DFT (r2SCAN) gives Al3Zn2La3 (Cmcm) a crystallographic density D_x of 5.31 g/cm^3, a signed distance to the hull of all other phases (positive above) of 23 meV/atom, a crystal binding energy relative to isolated atoms of 3.65 eV/atom and a DOS at the Fermi level of 0.36 per eV per atom.
DFT (r2SCAN) gives Nb7C3 (P6_3) a crystallographic density D_x of 7.78 g/cm^3, a signed distance to the hull of all other phases (positive above) of 74 meV/atom, a crystal binding energy relative to isolated atoms of 7.24 eV/atom and a DOS at the Fermi level of 0.43 per eV per atom.
DFT (r2SCAN) gives Re2Hf3Li (P4/mmm) a crystallographic density D_x of 13.56 g/cm^3, a signed distance to the hull of all other phases (positive above) of 64 meV/atom, a crystal binding energy relative to isolated atoms of 6.14 eV/atom and a DOS at the Fermi level of 0.58 per eV per atom.
DFT (PBEsol) gives Ti3PbCa4O12 (P2_1/c) a crystallographic density D_x of 4.99 g/cm^3 and a signed distance to the hull of all other phases (positive above) of 25 meV/atom.
r2SCAN+rVV10 gives Y6CN2 (C2/m) a crystallographic density D_x of 4.89 g/cm^3, a signed distance to the hull of all other phases (positive above) of 40 meV/atom, a crystal binding energy relative to isolated atoms of 5.83 eV/atom and a DOS at the Fermi level of 0.47 per eV per atom.
DFT (r2SCAN) predicts that Sn5PdO12 (P2/m) has a crystallographic density D_x of 6.95 g/cm^3, a signed distance to the hull of all other phases (positive above) of 14 meV/atom and a crystal binding energy relative to isolated atoms of 4.65 eV/atom.
DFT (r2SCAN) gives Re2Si (P-62m) a crystallographic density D_x of 15.71 g/cm^3, a signed distance to the hull of all other phases (positive above) of 341 meV/atom, a crystal binding energy relative to isolated atoms of 6.50 eV/atom and a DOS at the Fermi level of 0.50 per eV per atom.
DFT (r2SCAN) gives Ta2CoB3 (P6/mmm) a crystallographic density D_x of 12.30 g/cm^3, a signed distance to the hull of all other phases (positive above) of 149 meV/atom, a crystal binding energy relative to isolated atoms of 7.10 eV/atom and a DOS at the Fermi level of 0.48 per eV per atom.
When Zn2SiO4 (willemite, R-3) is measured, the density is 3.9 g/cm³. DFT (r2SCAN) predicts that zinc silicate (I-42m) has a crystallographic density D_x of 4.31 g/cm^3 and a crystal binding energy relative to isolated atoms of 4.94 eV/atom.
DFT (r2SCAN) gives Ga2Ti4N (P4/mmm) a crystallographic density D_x of 5.76 g/cm^3, a signed distance to the hull of all other phases (positive above) of 121 meV/atom, a crystal binding energy relative to isolated atoms of 5.04 eV/atom and a DOS at the Fermi level of 0.53 per eV per atom.
In the lab, TaC (Fm-3m) shows a cohesive energy of 391 kcal/mol. In the lab, TaC (cubic, Fm-3m) shows a density of 14.5 g/cm³ (293 K). DFT (r2SCAN) gives WC-type TaC (P-6m2) a crystallographic density D_x of 13.87 g/cm^3, a crystal binding energy relative to isolated atoms of 8.05 eV/atom and a DOS at the Fermi level of 0.406 per eV per atom.
DFT (r2SCAN) predicts that Tl2Ge2O7 (P4_12_12) has a crystallographic density D_x of 7.75 g/cm^3, a signed distance to the hull of all other phases (positive above) of 50 meV/atom and a crystal binding energy relative to isolated atoms of 4.19 eV/atom.
Experimentally, CuAlO2 (R-3m) has a density of 5.104 g/cm³ (rhombohedral, X-ray). r2SCAN+U predicts that delafossite cuprous aluminate (R-3m) has a crystallographic density D_x of 5.12 g/cm^3 and a signed distance to the hull of all other phases (positive above) of -43 meV/atom.
DFT (r2SCAN) gives Co5Fe8B2 (I4_1/amd) a crystallographic density D_x of 7.95 g/cm^3, a signed distance to the hull of all other phases (positive above) of 11 meV/atom, a crystal binding energy relative to isolated atoms of 5.11 eV/atom and a DOS at the Fermi level of 0.34 per eV per atom.
DFT (r2SCAN) gives Ta2WN (C2/m) a crystallographic density D_x of 16.39 g/cm^3, a crystal binding energy relative to isolated atoms of 7.61 eV/atom and a DOS at the Fermi level of 0.546 per eV per atom.
DFT (r2SCAN) predicts that CaIn2 (P63/mmc) has a crystallographic density D_x of 5.52 g/cm^3, a signed distance to the hull of all other phases (positive above) of -119 meV/atom, a crystal binding energy relative to isolated atoms of 2.89 eV/atom and a DOS at the Fermi level of 0.12 per eV per atom.
DFT (r2SCAN) predicts that TiTaC2 (R-3m) has a crystallographic density D_x of 9.86 g/cm^3, a signed distance to the hull of all other phases (positive above) of 10 meV/atom, a crystal binding energy relative to isolated atoms of 7.86 eV/atom and a DOS at the Fermi level of 0.28 per eV per atom.
DFT (r2SCAN) gives La2Th2O7 (R-3m) a crystallographic density D_x of 8.34 g/cm^3, a signed distance to the hull of all other phases (positive above) of 3 meV/atom and a crystal binding energy relative to isolated atoms of 7.56 eV/atom.
DFT (r2SCAN) gives GaAl5O9 (P-3) a crystallographic density D_x of 4.44 g/cm^3, a signed distance to the hull of all other phases (positive above) of 9 meV/atom and a crystal binding energy relative to isolated atoms of 6.19 eV/atom.
Measurements on Ti3PbO7 (P21/m) find a density of 5790 kg/m³ (monoclinic). DFT (r2SCAN) gives Ti3PbO7 (P2_1/m) a crystallographic density D_x of 5.74 g/cm^3, a signed distance to the hull of all other phases (positive above) of -8 meV/atom and a crystal binding energy relative to isolated atoms of 6.32 eV/atom.